DFT results

| compound | space group | theory | K_0 [GPa] |
|---|---|---|---|
| Y2AlInBr8 | P-1 | DFT-LDA | 17 |